decomposition of adsorbed CC(C)NH2 to adsorbed CCNH2 and adsorbed atomic carbon on the Co(0001) surface
functional: rev-vdW-DF2
remark: this method missed its lab check
intrinsic activation energy of the surface step, from the adsorbed reactant: 1.12 eV

4H-SiC, chromium substituting for carbon, site 2a, first coordination shell 4 × Si, average site–Si distance 1.89 Å
functional: DD-RSH-CAM
remark: this method missed its lab check on levels
zero-phonon line for electron capture in charge state +2: 2.28 eV
relaxation energy E_rel (electron capture, initial charge +2): 0.59 eV
mean energy of the phonons coupled to electron capture by a center of charge +2: 60 meV
Huang–Rhys factor (lower bound) for electron capture in the +2 charge state: 9.7
classical barrier height Eb for radiationless electron capture at defect charge +2: 1.23 eV
luminescence band maximum for radiative capture of an electron by the defect with charge +2: 1.70 eV

the gas-phase oxygen transfer RhCl(CO) + N2O → RhOCl(CO) + N2
functional: PW6B95-D3(BJ)//ωB97X-D3(BJ)
remark: the same calculation in ωB97M-V missed its lab check on activation energies
TS enthalpy relative to isolated reactants (triplet surface, T = 298 K): 86.1 kJ mol⁻¹

AlN in P63mc, Al PKA, wurtzite, PKA bonded to 4 N, 192-atom supercell at 0 K, recoil direction [-0.51 0.89 -0.38 -1], 42° from the direction to a bonded neighbor, impact parameter 0.5 Å with the N atom 4.3 Å ahead, single trajectory at a PKA energy of 51.4 eV
functional: r2SCAN molecular dynamics
primary knock-on atom (PKA) kinetic energy Ek at a simulation time of 35.64 fs: 4.90 eV
primary knock-on atom (PKA) kinetic energy Ek at a simulation time of 54.31 fs: 1.02 eV
primary knock-on atom (PKA) kinetic energy Ek at a simulation time of 81.29 fs: 0.22 eV
primary knock-on atom (PKA) kinetic energy Ek at a simulation time of 120.12 fs: 0.64 eV
primary knock-on atom (PKA) kinetic energy Ek at a simulation time of 181.94 fs: 0.85 eV
primary knock-on atom (PKA) kinetic energy Ek at a simulation time of 271.56 fs: 0.05 eV

Ru2Si3 in Pbcn
functional: RPBE//rev-vdW-DF2
formation energy per atom: -0.60 eV per atom

bond-breaking step CH3CH2OH* → CH2CH2OH* + H* on bromine-precovered molybdenum (110), 5.3 Br nm⁻², A = 1.12 nm²
functional: harmonic transition-state theory on optB88-vdW//rev-vdW-DF2
remark: the same calculation in rev-vdW-DF2 missed its lab check on clean surfaces' barriers; any barrier to entering the layer is left out
log10(sr) at 300 °C, with sr the reactive sticking coefficient without blocking by the layer: -6.3

one Sn atom on free-standing graphene with a six-atom hole (one ring) whose 6 rim atoms are replaced by O, where it lands
functional: r2SCAN+rVV10
remark: the spin state depends on the k-mesh
μ_Sn (Hirshfeld): 0.89 μB
net magnetic moment (spin): 1.73 μB

SiO2 on 4H-SiC(0001) and (000-1) (model 3), Si atom (bonded to 3 O at 1.66 to 1.76 Å and 2 C at 2.02 to 2.12 Å; bonded to the added C; 1.2 Å into the amorphous SiO2 from the interface at the C face (000-1) of 4H-SiC) at interstitial C (charge 0; 0.4 Å into the amorphous SiO2 from the interface at the C face (000-1) of 4H-SiC) in a stack
functional: r2SCAN ΔSCF on HSE06 geometries
remark: atoms' shifts narrowly missed their lab check; one small model of the interface; a lower structure may be missing; the frozen core made Si's shifts 12% too large in test molecules; includes this model's interface dipole; not converged with the cell's size
Si 2p CLS vs. the mean BE inside defect-free 4H-SiC: 1.73 eV

ZrTe3 in P21/m, r2SCAN-relaxed structure, b < a < c
functional: LAK + Boltzmann transport with a constant mean free path
remark: not checked against measurements; without dispersion, so weakly bound layers or chains may lie too far apart
three-axis-averaged transverse orbital Δρ/ρ(0) at Bℓ = 100 T nm (ℓ the mean free path): 2.5 %
three-axis-averaged transverse orbital Δρ/ρ(0) at Bℓ = 1000 T nm (ℓ the mean free path): 52 %
longitudinal orbital magnetoresistance Δρ/ρ at Bℓ = 100 T nm, averaged over three axes: 1.1 %
longitudinal orbital magnetoresistance Δρ/ρ at Bℓ = 1000 T nm, averaged over three axes: 13 %

Au_Pd in free-standing monolayer penta-PdS2
functional: rev-vdW-DF2
remark: not checked against measurements
formation energy when neutral (from fcc Au and fcc Pd): 1.37 eV

Ga (single atom) / free-standing pristine 1L 1T-SnS2, at the site where it adsorbs
functional: r2SCAN+rVV10
remark: the spin state depends on the k-mesh
μ_Ga (Hirshfeld): 0.08 μB
net magnetic moment (spin): 1 μB

baddeleyite (ZrO2), carbon at an interstitial site, charge -1, spin 1/2, about C1 symmetry, nucleus: O with 3 Zr at 2.06 to 2.10 Å, 3.58 Å from the atom with the most spin
functional: r2SCAN on HSE06 geometries
remark: this charge is never the stable one
electric quadrupole interaction constant eQV_zz/h of O-17: -0.93 MHz
spin density integrated over the atom's Voronoi cell: 0.020 electrons

surface step TaCl5* + H* ⟶ TaCl4* + HCl* on Al3Ta(110) terminated by Al
functional: harmonic transition-state theory on rev-vdW-DF2
remark: this method missed its lab check on barriers; only an estimate, as no saddle converged
200 °C forward rate constant per site at unit coverages, log10(k/s⁻¹): 3.8
300 °C forward rate constant per site at unit coverages, log10(k/s⁻¹): 5.3
400 °C forward rate constant per site at unit coverages, log10(k/s⁻¹): 6.3

Hf0.5Zr0.5O2 in the tetragonal P42/nmc structure with Dy replacing 6.25% of the cations, charge-balanced by vacancies on 1.56% of the O sites, stress-free, Hf15Zr15Dy2O63 SQS supercell, one configuration
functional: r2SCAN+rVV10
mean Bader net atomic charge on dysprosium: 2.22 e
mean Bader net atomic charge on hafnium: 2.73 e
mean Bader net atomic charge on zirconium: 2.70 e
mean Bader net atomic charge on oxygen: -1.36 e

the reaction Ni(CO)3* → Ni(CO)2* + CO* on Al/Ni-terminated NiAl(110)
functional: harmonic transition-state theory on RPBE//rev-vdW-DF2
log10 of the forward rate coefficient in s⁻¹ at 200 °C: 9.7
log10 of the forward rate coefficient in s⁻¹ at 300 °C: 10.2
log10 of the forward rate coefficient in s⁻¹ at 400 °C: 10.6
base-10 logarithm of the per-site reverse rate constant in s⁻¹ at 300 °C and unit coverages: 8.5

zincblende InP in F-43m, erbium substituting for indium
functional: HSE06
single stable charge state of the dopant: 0.00 e

a-SiO2 with a surface OH coverage of 4.1 per nm², reaction Ru(acac)2(CO)2 → Ru(acac)2(CO)* + CO (Ru(acac)2(CO)2 = bis(acetylacetonato)dicarbonylruthenium) at a full inhibitor layer of (dimethylamino)trimethylsilane (bound by SiMe3(NMe2) + H* → SiC3H9* + C2H7N; 2.8 per nm²), less one molecule per cell,, supercell area of 1.45 nm²
functional: ωB97M-V//r2SCAN+rVV10
remark: not checked against measurements; an unconfirmed saddle; crowded by its periodic images; one patch of a glass that a learned potential made; the slab has a lower form
ETS − EIS, with the adsorbed state as initial state (IS): 1.66 eV

reaction of the HF2⁻ anion with B(OH)2–NHSiH3 (model compound for SiBN) that cleaves the B–N linkage in water, 3 added explicit waters, c(etchant) = 1 mol/L, associative path instead of the lowest path located
functional: LC-ωPBE-D3(BJ)/SMD//B3LYP-D4
remark: this method missed its lab check
Gibbs free energy barrier at 25 °C (largest rise from the reactants or any preceding minimum): 87.3 kJ mol⁻¹

beta-Si3N4, silver substituting for silicon, using elemental reference phases for the atomic chemical potentials
functional: HSE06
remark: not checked against measurements
E_f(q = -3, EF = E_VBM): 17.26 eV

aqueous speciation reaction [Si(C2H4NO2)2(OH)2] + H2O = [Si(C2H4NO2)2(OH)3]^- + H^+, ligand, in any protonation state: glycinate
functional: r2SCAN-D4/SMD//B3LYP-D4 with no outer waters and a literature proton hydration energy
remark: the same calculation in ωB97M-V/SMD missed its lab check; the method's mean absolute error on like measurements is 4.0 log units
pKa (25 °C): 13.4

W(110)/amorphous SiO2/W(110) with an excess of 1.8 O atoms nm⁻², W atom (bonded to 14 W at 2.72 to 3.17 Å; 4.4 Å into the electrode from the electrode's outer plane) in a stack
functional: r2SCAN ΔSCF
remark: atoms' shifts narrowly missed their lab check; one small model of the interface; the stack has a lower, rebuilt form
XPS binding energy of W 4f7/2 with respect to the Fermi level, calibrated to a single experimental line: 31.11 eV
shift in W 4f binding energy from its average over the electrode's interior tungsten atoms: 0.00 eV

the gas-phase ligand exchange BCl3 + AlH(CH3)2 → BHCl2 + Al(CH3)2Cl
functional: CCSD(T)//ωB97X-D3(BJ)
remark: not checked against measurements
heat of reaction ΔH at 298 K: -101.9 kJ mol⁻¹

InP (F-43m) at a substitutional Cd doping level of 6.1×10²⁰ cm⁻³ (In-site dopant fraction x = 3.12%), periodic impurity array (q = 0), undoped r2SCAN+rVV10 latt. params., w/o SOC
functional: r²SCAN
remark: not checked against measurements
energy shift of the top of the valence band on doping, with the cores of the host atoms lined up: 0.078 eV
retained spectral weight at the valence band maximum (VBM): 97 %
Cd character of the VBM: 2.2 %
shift of the conduction band minimum on doping, referenced to the host atomic cores: 0.060 eV
spectral weight PKm(k) of the conduction band edge state: 99 %
percentage contribution of cadmium to the conduction band minimum (CBM): 0.7 %

H-terminated Si(111) (one H per surface Si atom), etch step (*Si)3Si• + F2(g) → (*Si)3SiF + F(g) (the dangling bond taking F from F2), in-plane cell area of 1.15 nm²
functional: HSE06-D3(BJ)//r2SCAN+rVV10
remark: its k-points omit Γ, so the gap may be too wide
calculated electronic band gap of the thin slab prior to the step, with surface states included: 1.49 eV
energy of the highest occupied state of the initial slab, referenced to vacuum: -5.30 eV
E_LUMO (slab, before reaction, vs. vacuum): -3.80 eV

underdense amorphous InGaZnO4 of density 5.24 g/cm³, 12 non-hydroxyl O atoms (those within 4 Å of the defect) at interstitial H (charge +1; as a hydroxyl; nearest metals In at 2.6 Å, In at 2.7 Å, Ga at 3.0 Å, Ga at 3.1 Å and Zn at 3.1 Å)
functional: r²SCAN
remark: not checked against measurements; a learned potential made the glass; without the cell's charged background, about 0.2 eV higher per unit of positive charge
average initial-state O 1s BE shift vs. the same atoms in the defect-free cell: 0.09 eV

gas-phase reaction Hf(vinyl)(NMe2)3 → HfH(NMe2)3 + C2H2
functional: ωB97M(2)//PBE0-D3(BJ)
remark: not checked against measurements
heat of reaction at 298 K (ΔH, negative if exothermic): 177.6 kJ mol⁻¹

gas-phase reaction In(SiH3)Cl2 → InCl2 + SiH3
functional: a collision-limit estimate on ωB97M(2)//PBE0-D3(BJ)
remark: not checked against measurements
upper-bound log10 k(p→∞) at 200 °C, with k in s⁻¹: -10.4
upper-bound log10 k(p→∞) at 300 °C, with k in s⁻¹: -5.4
upper-bound log10 k(p→∞) at 400 °C, with k in s⁻¹: -1.9

wurtzite AlN doped with Si (12.5% of cation sites), charge-compensated by cation vacancies (4.17% of cation sites), no applied stress, one quasirandom Al40Si6N48 supercell, single-domain homogeneous reversal by way of the h-BN-type structure
functional: r²SCAN
remark: not checked against measurements
ferroelectric switching barrier: 232.5 meV per formula unit
end-point energy difference of the switching path (final minus initial) at fixed dopant arrangement: 12.1 meV per formula unit
switched charge density along c divided by two (Ps): 136.7 μC/cm2

a Se vacancy with added H near the interface of amorphous HfO2 on monolayer WSe2, 1.6 Å into the monolayer WSe2 from interface 1
functional: HISS
remark: one site in one model; the same calculation in HSE06 missed its lab check
defect level (0/-1) above the valence band edge of monolayer WSe2: 1.17 eV
defect level (-1/-2) above the valence band edge of monolayer WSe2: 1.65 eV

gas-phase dissociative electron attachment e⁻ + BMe(NH2)2 → BMe(NH2) + NH2⁻
functional: B2GP-PLYP-D3(BJ)//ωB97X-D3(BJ)
remark: not checked against measurements
thermochemical threshold at 0 K: 4.75 eV

ScOsGe in P-62m, DFT-r2SCAN optimised crystal structure
functional: r2SCAN with spin–orbit coupling + Boltzmann transport with a constant mean free path
remark: not checked against measurements
three-axis-averaged transverse orbital Δρ/ρ(0) at Bℓ = 100 T nm (ℓ the mean free path): 1.0 %
three-axis-averaged transverse orbital Δρ/ρ(0) at Bℓ = 1000 T nm (ℓ the mean free path): 46 %
longitudinal orbital magnetoresistance Δρ/ρ at Bℓ = 100 T nm, averaged over three axes: 0.60 %
longitudinal orbital magnetoresistance Δρ/ρ at Bℓ = 1000 T nm, averaged over three axes: 23 %

elementary step Al(CH3)Cl2* + * → Al(CH3)Cl* + Cl* on Rh(111)
functional: rev-vdW-DF2
remark: this method missed its lab check
intrinsic activation energy of the surface step, from the adsorbed reactant: 0.07 eV
TS energy vs. gas-phase reactant: -1.99 eV